r²SCAN run on tetragonal TaAl3 in I4/mmm, No. 139, D022 structure, in tension along [001], other stresses relaxed finished: separation of the tantalum–aluminum neighbours most extended by the load at 0% applied tensile strain = 2.861 Å, separation of the tantalum–aluminum neighbours most extended by the load at 1% applied tensile strain = 2.875 Å, separation of the tantalum–aluminum neighbours most extended by the load at 2.5% applied tensile strain = 2.896 Å, separation of the tantalum–aluminum neighbours most extended by the load at 5% applied tensile strain = 2.932 Å, separation of the tantalum–aluminum neighbours most extended by the load at 7.5% applied tensile strain = 2.970 Å, separation of the tantalum–aluminum neighbours most extended by the load at 10% applied tensile strain = 3.009 Å